First-principles data

At the harmonic transition-state theory on RPBE//rev-vdW-DF2 level, the dissociation of adsorbed HCHO into adsorbed CH₂ and O on C₂H₅-precovered Ru(0001) (5.9 C₂H₅ per nm²) (1.02 nm² cell) (remark: the reactant is unbound in this method, so this means little) shows a log10 of the forward rate constant in s⁻¹ (200 °C) of 3.6, a log10 of the forward rate constant in s⁻¹ (300 °C) of 5.3 and a log10 of the forward rate constant in s⁻¹ (400 °C) of 6.5.
At the rev-vdW-DF2 on r2SCAN+rVV10 geometries level, the reaction Si-O + HBr → Si-Br + H-O of one molecule with one Si-O bond in amorphous SiO2 of ordinary density, built by bond switching (lowest found in a search over such bonds) (remark: barely checked against measurements; the glass is a bond-switching model; probably about 0.2 eV too low, to judge by coupled cluster on molecules; the attacked bond doesn't fully break) shows a transition-state energy (relative to the free gas and the empty glass) of 0.68 eV.
According to r2SCAN on HSE06 geometries, a substitutional vanadium impurity at the Zr site in monoclinic ZrO₂ (P2₁/c) (charge +2, spin 1/2, about C1 symmetry, nucleus: Zr with 7 O at 2.01 to 2.32 Å, 2.15 Å from the atom with the most spin) (remark: hardly checked against measurements for such a metal; a lower, rearranged state exists; the isotropic part is numerically unsure by about 3 MHz; the isotropic part lacks core polarization; in a test radical the isotropic part was over 25% off the all-electron value) has an isotropic ⁹¹Zr hyperfine coupling a of 10.4 MHz.
At the r2SCAN+rVV10 level, the band of the Hf-N stretch of N bonded to two C and Hf (mixed with the torsion of CH3 bonded to N; one mode per cell) at the reacting site after the step SiMe2(NMe2)2 → SiMe2(NMe2)* + NMe2* on clean monoclinic HfO₂(1̄11) surface (1.3 nm² cell) (remark: the product may have lower forms) shows a mean length of the stretching bonds of 2.080 Å and a Cartesian force constant between the bond's two atoms (along the bond) of 12.4 eV/Å².
At the HSE06 ΔSCF on r2SCAN+rVV10 geometries level, a C atom (in a molecule with no bond to the surface; bonded to H, 2 C and Ru; C-C 1.43 to 1.51 Å, C-Ru 2.24 Å; one of 2 alike) of intact adsorbed tricarbonyl(1,3-cyclohexadiene)ruthenium on a-Al₂O₃ with OH coverage of 7.2 nm⁻² (coverage 0.90 per nm²) (remark: its lab check passed, but had no case like this; one small patch, and a learned potential made the glass; the surface is metastable, as it has a lower form) shows a core-level C 1s binding energy (from the vacuum level of the adsorbate-free surface, calibrated to one measured line) of 289.91 eV.
At the HSE06-D3(BJ)//r2SCAN+rVV10 level, the reaction Cu(C2H5)* → Cu vacancy + Cu(C2H5)(g) at a top Cu atom (originally bonded to 3 Cl) on CuCl (110) (1.60 nm² cell) (remark: not checked against measurements; the whole slab distorted, so it may not be the real surface) shows a desorption energy of the etch product of 2.46 eV.
According to LAK on r2SCAN geometries, an O atom (bonded to 3 In at 2.07 to 2.15 Å) in amorphous In-Zn oxide (In:Zn = 2:1) (defect-free, quenched sample 3) (remark: such values missed their lab check; a learned potential made the glass) has a quadrupole coupling C_Q of ¹⁷O of 4.12 MHz.
At the r2SCAN+rVV10 level, a C atom (in C2H5; bonded to 3 H and C) of reacted GaEt3 (split into C4H10Ga (on O) and C2H5 (on Zn)) on hydroxylated wurtzite ZnO(0001), with 5.6 bridging OH per nm² (coverage 0.92 per nm²) (remark: the slab has an unscreened polarization field; other products may be lower) shows a shortest bond length C-H of 1.09 Å, a longest bond length C-H of 1.10 Å, a bond length C-C of 1.53 Å and a height above the adsorbate-free surface's top heavy atom of 1.5 Å.